Computed values

Task: estimate the SevenNet-0 (machine-learned potential) result for LiLaTe2O8 (I-4).
Answer: wavenumber of the lowest-lying optical phonon at the Brillouin zone centre (negative if imaginary) -149.4 cm⁻¹

Task: estimate the MACE-MPA-0 (machine-learned potential) result for EuPdAgAs2 (P4/nmm).
Answer: wavenumber of the lowest-lying optical phonon at the Brillouin zone centre (negative if imaginary) 37.10 cm⁻¹

Q: What does PET-OMat-S (machine-learned potential) give for ZrTaCoSi2 (I-4m2)?
A: The wavenumber of the lowest-lying optical phonon at the Brillouin zone centre (negative if imaginary) is 95.59 cm⁻¹.

Task: estimate the GGA-PBEsol result for hcp Re (P6_3/mmc).
Answer: wavenumber of the lowest-lying optical phonon at the Brillouin zone centre (negative if imaginary) 95.82 cm⁻¹

Q: What does MACE-MPA-0 (machine-learned potential) give for CuAlC2O6 (R-3) (+1.5% (0001) biaxial strain, out-of-plane dimension fixed)?
A: The wavenumber of the lowest-lying optical phonon at the Brillouin zone centre (negative if imaginary) is 75.80 cm⁻¹.

Task: estimate the MACE-MPA-0 (machine-learned potential) result for Nb2AsP3 (Cm).
Answer: wavenumber of the lowest-lying optical phonon at the Brillouin zone centre (negative if imaginary) 131.1 cm⁻¹

Q: What does SevenNet-0 (machine-learned potential) give for In3Al3As2Sb4 (Cm)?
A: The wavenumber of the lowest-lying optical phonon at the Brillouin zone centre (negative if imaginary) is 36.86 cm⁻¹.

Task: estimate the PET-MAD-S 1.6 (machine-learned potential) result for SrHfAs6 (Cm).
Answer: wavenumber of the lowest-lying optical phonon at the Brillouin zone centre (negative if imaginary) 50.84 cm⁻¹